Calculated properties

According to PBEsol, ZrAs (space group Fm-3m) has an intrinsic (phonon-limited) resistivity along the easy transport direction at 300 K of 34.56 μΩ·cm, a resistivity anisotropy ρ_max/ρ_min of 1.00, an electron-phonon resistivity at 77 K in the Ziman approximation of 6.61 μΩ·cm, a temperature coefficient of resistivity (TCR) due to electron-phonon scattering at 300 K of 0.350 % per K, a Drude transport lifetime τ_tr at T = 300 K of 3.9 fs and a PBEsol plasma energy of 6.06 eV.
According to PBEsol, Zr4Zn2O (space group C2/m) has an intrinsic (phonon-limited) resistivity along the easy transport direction at 300 K of 51.71 μΩ·cm, a resistivity anisotropy ρ_max/ρ_min of 2.79, an electron-phonon resistivity at 77 K in the Ziman approximation of 14.48 μΩ·cm, a temperature coefficient of resistivity (TCR) due to electron-phonon scattering at 300 K of 0.360 % per K, a Drude transport lifetime τ_tr at T = 300 K of 4.8 fs and a PBEsol plasma energy of 3.46 eV.
According to r²SCAN, Sc5Ge3 (space group P63/mcm) has an intrinsic (phonon-limited) resistivity along the easy transport direction at 300 K of 85.27 μΩ·cm.
According to r²SCAN, Ti4GeN2 (space group Cmcm, no. 63) has an intrinsic (phonon-limited) resistivity along the easy transport direction at 300 K of 27.24 μΩ·cm.
According to PBEsol, Pt2In3 (space group P-3m1, no. 164) has an intrinsic (phonon-limited) resistivity along the easy transport direction at 300 K of 8.38 μΩ·cm, a resistivity anisotropy ρ_max/ρ_min of 1.84, an electron-phonon resistivity at 77 K in the Ziman approximation of 2.07 μΩ·cm, a temperature coefficient of resistivity (TCR) due to electron-phonon scattering at 300 K of 0.344 % per K, a Drude transport lifetime τ_tr at T = 300 K of 17.9 fs and a PBEsol plasma energy of 5.25 eV.
According to r²SCAN, Heusler LiNi2Ge (space group Fm-3m, no. 225) has an intrinsic (phonon-limited) resistivity along the easy transport direction at 300 K of 9.48 μΩ·cm.
At the r²SCAN level, SrCa2Ga2Si2 (space group Immm, no. 71) shows an intrinsic (phonon-limited) resistivity along the easy transport direction at 300 K of 27.35 μΩ·cm.
According to PBEsol, Sc5PS4 (space group Immm, no. 71) has an intrinsic (phonon-limited) resistivity along the easy transport direction at 300 K of 21.43 μΩ·cm, a resistivity anisotropy ρ_max/ρ_min of 1.06, an electron-phonon resistivity at 77 K in the Ziman approximation of 2.83 μΩ·cm, a temperature coefficient of resistivity (TCR) due to electron-phonon scattering at 300 K of 0.375 % per K, a Drude transport lifetime τ_tr at T = 300 K of 6.5 fs and a PBEsol plasma energy of 5.82 eV.
At the PBEsol level, cubic perovskite BaNbO3 (space group Pm-3m, no. 221) shows an intrinsic (phonon-limited) resistivity along the easy transport direction at 300 K of 8.59 μΩ·cm, a resistivity anisotropy ρ_max/ρ_min of 1.00, an electron-phonon resistivity at 77 K in the Ziman approximation of 0.48 μΩ·cm, a temperature coefficient of resistivity (TCR) due to electron-phonon scattering at 300 K of 0.501 % per K, a Drude transport lifetime τ_tr at T = 300 K of 25.0 fs and a PBEsol plasma energy of 4.77 eV.
At the r²SCAN level, Tb3MgCd2 (space group Cmmm, no. 65) shows an intrinsic (phonon-limited) resistivity along the easy transport direction at 300 K of 60.24 μΩ·cm.
According to r²SCAN, Nb4SiC2 (space group Cmcm, no. 63) has an intrinsic (phonon-limited) resistivity along the easy transport direction at 300 K of 43.24 μΩ·cm.
According to r²SCAN, Ba5Mg4Zn4 (space group I4/m, no. 87) has an intrinsic (phonon-limited) resistivity along the easy transport direction at 300 K of 88.16 μΩ·cm.
At the r²SCAN level, Nb3Mo13 (space group R-3m, no. 166) (spin-orbit: if heavy) shows an intrinsic (phonon-limited) resistivity along the easy transport direction at 300 K of 5.71 μΩ·cm, a resistivity anisotropy ρ_max/ρ_min of 1.05, a ρ_ph(77 K) from Ziman's formula (r2SCAN, with any SOC correction) of 0.61 μΩ·cm, a phonon-limited TCR at 300 K (r2SCAN, including any SOC correction) of 0.384 % per K, a Drude relaxation time at 300 K (r2SCAN, with any spin-orbit correction) of 16.0 fs and a plasma frequency (r2SCAN, with any SOC correction) of 7.22 eV.
According to PBEsol, ScMg2Zn (space group I4/mmm, no. 139) has an intrinsic (phonon-limited) resistivity along the easy transport direction at 300 K of 16.52 μΩ·cm, a resistivity anisotropy ρ_max/ρ_min of 1.02, an electron-phonon resistivity at 77 K in the Ziman approximation of 2.45 μΩ·cm, a temperature coefficient of resistivity (TCR) due to electron-phonon scattering at 300 K of 0.368 % per K, a Drude transport lifetime τ_tr at T = 300 K of 21.3 fs and a PBEsol plasma energy of 3.71 eV.
At the r²SCAN level, La3Pt2 (space group R-3, no. 148) shows an intrinsic (phonon-limited) resistivity along the easy transport direction at 300 K of 210.52 μΩ·cm.
At the PBEsol level, GaZr3N2 (space group P63/mmc, no. 194) shows an intrinsic (phonon-limited) resistivity along the easy transport direction at 300 K of 62.12 μΩ·cm, a resistivity anisotropy ρ_max/ρ_min of 1.18, an electron-phonon resistivity at 77 K in the Ziman approximation of 7.26 μΩ·cm, a temperature coefficient of resistivity (TCR) due to electron-phonon scattering at 300 K of 0.419 % per K, a Drude transport lifetime τ_tr at T = 300 K of 8.2 fs and a PBEsol plasma energy of 2.93 eV.
According to PBEsol, Heusler ScPd2Al (space group Fm-3m) has an intrinsic (phonon-limited) resistivity along the easy transport direction at 300 K of 20.66 μΩ·cm, a resistivity anisotropy ρ_max/ρ_min of 1.00, an electron-phonon resistivity at 77 K in the Ziman approximation of 4.44 μΩ·cm, a temperature coefficient of resistivity (TCR) due to electron-phonon scattering at 300 K of 0.345 % per K, a Drude transport lifetime τ_tr at T = 300 K of 7.1 fs and a PBEsol plasma energy of 5.79 eV.
According to r²SCAN, eta-Hf3N2 (space group R-3m) has an intrinsic (phonon-limited) resistivity along the easy transport direction at 300 K of 20.24 μΩ·cm.
According to r²SCAN, Sc3Se2S2 (space group C2/m, no. 12) has an intrinsic (phonon-limited) resistivity along the easy transport direction at 300 K of 25.60 μΩ·cm.
According to PBEsol, BaMg2Sn2 (space group P4/nmm, no. 129) has an intrinsic (phonon-limited) resistivity along the easy transport direction at 300 K of 34.14 μΩ·cm, a resistivity anisotropy ρ_max/ρ_min of 11.86, an electron-phonon resistivity at 77 K in the Ziman approximation of 10.73 μΩ·cm, a temperature coefficient of resistivity (TCR) due to electron-phonon scattering at 300 K of 0.343 % per K, a Drude transport lifetime τ_tr at T = 300 K of 10.1 fs and a PBEsol plasma energy of 3.15 eV.
According to r²SCAN, Zr5N2 (space group C2/c, no. 15) has an intrinsic (phonon-limited) resistivity along the easy transport direction at 300 K of 81.65 μΩ·cm.
According to PBEsol, BaPtAs2 (space group Cmcm, no. 63) has an intrinsic (phonon-limited) resistivity along the easy transport direction at 300 K of 22.54 μΩ·cm, a resistivity anisotropy ρ_max/ρ_min of 4.11, an electron-phonon resistivity at 77 K in the Ziman approximation of 6.33 μΩ·cm, a temperature coefficient of resistivity (TCR) due to electron-phonon scattering at 300 K of 0.349 % per K, a Drude transport lifetime τ_tr at T = 300 K of 9.2 fs and a PBEsol plasma energy of 4.02 eV.
According to r²SCAN, TiV5C6 (space group C2/m, no. 12) has an intrinsic (phonon-limited) resistivity along the easy transport direction at 300 K of 39.75 μΩ·cm.
According to PBEsol, Cu3Au-type MnPt3 has an intrinsic (phonon-limited) resistivity along the easy transport direction at 300 K of 7.65 μΩ·cm, a mean spin polarisation of the phonon-limited current of 50 %, a magnitude of the mean phonon-limited current spin polarization of 50 % and a maximum spin polarization of the phonon-limited current over all directions of 50 %.
At the r²SCAN level, Ti2ReB2 (space group P4/mbm, no. 127) shows an intrinsic (phonon-limited) resistivity along the easy transport direction at 300 K of 6.38 μΩ·cm.
At the r²SCAN level, LaPt5 (space group P6/mmm, no. 191) shows an intrinsic (phonon-limited) resistivity along the easy transport direction at 300 K of 14.12 μΩ·cm.
At the r²SCAN level, Li4Ca3 (space group I4/mmm, no. 139) shows an intrinsic (phonon-limited) resistivity along the easy transport direction at 300 K of 8.02 μΩ·cm.
According to PBEsol, SrNiAl4 (space group Cmcm, no. 63) has an intrinsic (phonon-limited) resistivity along the easy transport direction at 300 K of 10.04 μΩ·cm, a resistivity anisotropy ρ_max/ρ_min of 3.55, an electron-phonon resistivity at 77 K in the Ziman approximation of 2.91 μΩ·cm, a temperature coefficient of resistivity (TCR) due to electron-phonon scattering at 300 K of 0.365 % per K, a Drude transport lifetime τ_tr at T = 300 K of 12.2 fs and a PBEsol plasma energy of 4.68 eV.
According to PBEsol, FeCo8 (space group I4/mmm, no. 139) has an intrinsic (phonon-limited) resistivity along the easy transport direction at 300 K of 2.38 μΩ·cm, a mean spin polarisation of the phonon-limited current of 93 %, a magnitude of the mean phonon-limited current spin polarization of 93 % and a maximum spin polarization of the phonon-limited current over all directions of 94 %.
At the PBEsol level, NiPdSi2 (space group P21/m, no. 11) shows an intrinsic (phonon-limited) resistivity along the easy transport direction at 300 K of 14.07 μΩ·cm, a resistivity anisotropy ρ_max/ρ_min of 1.12, an electron-phonon resistivity at 77 K in the Ziman approximation of 2.04 μΩ·cm, a temperature coefficient of resistivity (TCR) due to electron-phonon scattering at 300 K of 0.377 % per K, a Drude transport lifetime τ_tr at T = 300 K of 12.7 fs and a PBEsol plasma energy of 5.12 eV.
According to r²SCAN, bcc molybdenum (spin-orbit: if heavy) has an intrinsic (phonon-limited) resistivity along the easy transport direction at 300 K of 5.47 μΩ·cm, a resistivity anisotropy ρ_max/ρ_min of 1.00, a ρ_ph(77 K) from Ziman's formula (r2SCAN, with any SOC correction) of 0.59 μΩ·cm, a phonon-limited TCR at 300 K (r2SCAN, including any SOC correction) of 0.381 % per K, a Drude relaxation time at 300 K (r2SCAN, with any spin-orbit correction) of 11.9 fs and a plasma frequency (r2SCAN, with any SOC correction) of 8.67 eV.
At the PBEsol level, La3Bi2Te (space group Immm) shows an intrinsic (phonon-limited) resistivity along the easy transport direction at 300 K of 25.58 μΩ·cm, a resistivity anisotropy ρ_max/ρ_min of 1.05, an electron-phonon resistivity at 77 K in the Ziman approximation of 5.24 μΩ·cm, a temperature coefficient of resistivity (TCR) due to electron-phonon scattering at 300 K of 0.346 % per K, a Drude transport lifetime τ_tr at T = 300 K of 17.6 fs and a PBEsol plasma energy of 3.25 eV.